compound	case	functional	remark	XPS chemical shift of Ru 3d5/2 from the substrate component [eV]
clean RuAl(110) slab	surface Ru atom (bonded to 6 Al and 4 Ru, and to Mg of the adsorbate; level with the adsorbate-free surface's top heavy atom; one of 2 alike) beside intact adsorbed MgCp2, 1.00 nm⁻² coverage	RPBE ΔSCF on r²SCAN+rVV10 geometries	its lab check passed, but had no case like this; partly dissociated, with a bond stretched by over 18%; at best metastable, as a reacted form is lower	-0.12